DFT results

When Mg2ScVO6 [R3] is calculated with PBEsol, the ΔE_f is -2.9 eV atom⁻¹. We ran r2SCAN on Hf2Nb2C3 [C2/m] and found that its ΔE_f is -0.9 eV atom⁻¹.